| formula | system | functional | remark | stable charge state for E_F from E_V to E_C in Al0.25Ga0.75N [e] |
|---|---|---|---|---|
| an O vacancy near the interface of Al2O3 on Al0.25Ga0.75N(0001) | 3.9 Å into the amorphous Al2O3 from interface 2, the N face, (000-1), of Al0.25Ga0.75N against Al2O3, at a site bonded to 4 Al | HSE06 | one site in one model; shallow levels aren't counted; a lower structure may be missing | 2 |